First-principles data

r²SCAN run on Al4Si4AsP3 (Cm, #8) finished: mean nearest-neighbour (NN) distance of phosphorus for a coordination number of 4 = 2.364 Å, mean nearest-neighbour (NN) distance of arsenic for a coordination number of 4 = 2.429 Å
r²SCAN run on In5As2PSO2 (Pmm2, #25) finished: mean nearest-neighbour (NN) distance of phosphorus for a coordination number of 4 = 2.540 Å
r²SCAN run on Cd2Ge2As3P (C2, #5) finished: mean nearest-neighbour (NN) distance of phosphorus for a coordination number of 4 = 2.459 Å, mean nearest-neighbour (NN) distance of arsenic for a coordination number of 4 = 2.544 Å